First-principles data

crystal; space group; system; functional; remark; result
ZrVSi2; Pmc2_1, orthorhombic; lattice parameters set to ZrTiSi2 values; LAK; -; DOS near EF (about ±0.2 eV) 0.595 states/eV per atom
FePtPdNi; Pmmm, orthorhombic; under biaxial strain of -3.6% in the (001) plane; LDA (VWN); -; "DOS near EF (about ±0.2 eV) 0.933 states/eV per atom; average vF 2.848 10⁵ m/s; spin polarization near the Fermi level -56.54 %; highest spin moment of any atom 3.072 μ_B"
RbBi2; Fd-3m, cubic; lattice parameters set to KBi2 values; DFT-LDA; doubtful; DOS near EF (about ±0.2 eV) 0.639 states/eV per atom
Bi2FeAlO6; C2/m, monoclinic; 2 GPa; DFT (PBEsol); -; "DOS near EF (about ±0.2 eV) 0.286 states/eV per atom; spin polarization near the Fermi level -59.89 %"
Li2MgCd; P6_3/mmc, hexagonal; -; r2SCAN meta-GGA; -; DOS near EF (about ±0.2 eV) 0.426 states/eV per atom
Mn2Ag4GaSi; R-3m, rhombohedral; -; DFT (PBE); -; "DOS near EF (about ±0.2 eV) 0.334 states/eV per atom; spin polarization near the Fermi level -15.31 %; highest spin moment of any atom 3.880 μ_B"
CaCu5-type LaNi5; -; -; r2SCAN meta-GGA; -; "DOS near EF (about ±0.2 eV) 0.689 states/eV per atom; spin polarization near the Fermi level -55.71 %; highest spin moment of any atom 0.427 μ_B"
VReS2Te2; P-6m2, hexagonal; -; r2SCAN+D3(BJ); -; "DOS near EF (about ±0.2 eV) 0.385 states/eV per atom; spin polarization near the Fermi level -14.73 %; highest spin moment of any atom 0.958 μ_B"
HfTiSe4; P-4m2; at 6 GPa; DFT (PBE); doubtful; DOS near EF (about ±0.2 eV) 0.107 states/eV per atom
Ti2CN; P-3m1, trigonal; -; DFT-LDA; -; "DOS near EF (about ±0.2 eV) 0.429 states/eV per atom; average vF 3.737 10⁵ m/s"
CrNiAs; P-62m, hexagonal; -; DFT-LDA; doubtful; "DOS near EF (about ±0.2 eV) 0.498 states/eV per atom; spin polarization near the Fermi level 46.64 %"
HgZnAl6; P4/mmm; +2.4% biaxial strain in the (110) plane; r2SCAN meta-GGA; -; "DOS near EF (about ±0.2 eV) 0.343 states/eV per atom; avg. in-plane stress (+ = tension) 2.035 GPa"